Simulation summary

| formula | symmetry | system | functional | ionization energy [eV] |
|---|---|---|---|---|
| (100) ordered Hf0.875Zr0.125O2 surface | #2 | top layer 2 O, then 2 O and HfZrO2, from the bulk band edges | DFT-r2SCAN | 6.27 |
| (01-1) γ-copper molybdate surface | #2 | top layer 3 O, then O, from the bulk band edges | DFT-r2SCAN | 6.23 |